Calculated properties

Formula & Symmetry & Case & observed & Theory & Remark & Result \\
\hline
rhombohedral Sb$_{2}$Te$_{3}$ & R$\bar{3}$m & neutral tellurium monovacancy (3-fold site), under -1% of biaxial strain in the (0001) plane, 35-atom cell, Sb-rich & - & PET-OMat-S+D3(BJ) (machine-learned potential) & - & formation energy 1.1 eV \\
orthorhombic HgZn$_{2}$S$_{2}$Se & Imm2 & - & - & PET-OMAD-S (machine-learned potential) & without LO-TO splitting & highest zone-center phonon 312 cm-1 \\
PbCaTiRuO6 & I-4 & - & - & GGA-PBE & - & formation energy -2.1 eV/atom \\
AlB3N4 & P3m1 & (11-20) surface, 5.4 Å film & - & HSE06 hybrid DFT & - & ionization potential 6.3 eV \\
monoclinic BaSrSi$_{4}$ & P2/m & rubidium-for-barium substitution, 1 in 4 & - & GGA-PBEsol & - & lattice constant a 5.225 Å; lattice constant b 3.994 Å; lattice constant c 6.895 Å; mean distance from the doped site to its 6 nearest neighbours 3.264 Å; change in volume per atom 0.701 % \\
PdRu3 & Pm-3m & (111) surface, 13.1 Å film & - & r2SCAN+rVV10 & doubtful & density of states within about 0.2 eV of the Fermi level 1.237 states/eV per atom \\
tetragonal Cs$_{2}$SiCl$_{5}$F & I4mm & - & - & r2SCAN meta-GGA & - & formation energy -2.1 eV/atom \\
h-BN-type MgO & - & (11$\bar{2}$0)-oriented surface, 5.3 Å film & MgO (Fm-3m): ionisation energy = 9.1 eV (UPS) & DFT-LDA & - & ionization potential 5.5 eV \\